Simulation summary

Stillinger-Weber (force field) gives CdZn3Se2STe (Cmm2) a compression modulus of 73 GPa. MACE-MPA-0 (machine-learned potential) predicts that Co₃TiHfGeSi₃ (Pm) (remark: doubtful: it relaxed to a cell whose proportions differ from the given one's by over 8%) has a compression modulus of 161 GPa. PBE predicts that AlGaIn₂Sb₄ (R3m) has a compression modulus of 41 GPa. PET-OMAD-S (machine-learned potential) predicts that Si4GeC3 (P-43m) has a compression modulus of 159 GPa. PET-OMat-S (machine-learned potential) predicts that VNbTa₄C₄ (C2/m) has a compression modulus of 250 GPa. PBEsol gives ScGa2Al3N6 (C2/m) a compression modulus of 239 GPa. Stillinger-Weber (force field) gives Zn₃Hg₂S₄Se (R3m) a compression modulus of 82 GPa. PET-MAD-S 1.6 (machine-learned potential) predicts that ZrSiC₂ (R3m) (remark: doubtful: the cell is unstable against strain in DFT) has a compression modulus of 157 GPa. PET-OMAD-S+D3(BJ) (machine-learned potential) predicts that Al₄AsP₃ (P4̄3m) has a compression modulus of 83 GPa. PET-MAD-S 1.6 (machine-learned potential) gives Ba2HF3 (R3m) a compression modulus of 52 GPa. PET-OMat-S (machine-learned potential) predicts that RuNi₂CoSi₈ (P4/mmm) has a compression modulus of 159 GPa. MACE-MPA-0 (machine-learned potential) predicts that Al₂GaInO₆ (Cm) has a compression modulus of 152 GPa. MEAM (force field) predicts that Ni₂CoFe₂ (Cm) has a compression modulus of 192 GPa. PBE gives AlCsSO (Imma) a compression modulus of 53 GPa. PBE gives Sr2SeS (P4/mmm) a compression modulus of 45 GPa. MACE-MPA-0 (machine-learned potential) predicts that NiPtV (Imm2) has a compression modulus of 247 GPa. PBEsol gives InAl₂ScO₆ (R3) a compression modulus of 186 GPa. r2SCAN predicts that CaSrK₅P₃ (I4̄m2) has a compression modulus of 24 GPa. MACE-MPA-0 (machine-learned potential) predicts that Pd₂InCu₃Ag₃Co₃ (P3m1) has a compression modulus of 97 GPa. SevenNet-0+D3(BJ) (machine-learned potential) predicts that GaTlZnO₄ (R3m) has a compression modulus of 156 GPa. LDA gives antifluorite K₂Se a compression modulus of 20 GPa. PBEsol predicts that InAlK₂Te₄ (I4̄2m) has a compression modulus of 20 GPa. rigid-ion Morse (force field) predicts that SiGeO₄ (Cmmm) has a compression modulus of 295 GPa. PET-OMat-S (machine-learned potential) predicts that WCrTi₄N₆ (C2/m) has a compression modulus of 259 GPa. PBEsol gives Sn₂PbSSe₂ (P3m1) a compression modulus of 57 GPa. PBEsol predicts that Zn₂MgAu₃ (P3̄m1) has a compression modulus of 117 GPa. SevenNet-l3i5+D3(BJ) (machine-learned potential) gives In3AlSb4 (Cm) a compression modulus of 44 GPa. SevenNet-l3i5 (machine-learned potential) gives RuFe₂Mn₃As₃ (Amm2) a compression modulus of 169 GPa. PBEsol predicts that GaInCdSe₄ (P222) has a compression modulus of 37 GPa. r2SCAN predicts that Ni2HfTiO6 (R3) has a compression modulus of 188 GPa. SevenNet-0 (machine-learned potential) predicts that FeAuSe₂ (R3m) has a compression modulus of 36 GPa. PET-OMat-S (machine-learned potential) gives TiHfGe₂ (Amm2) a compression modulus of 116 GPa.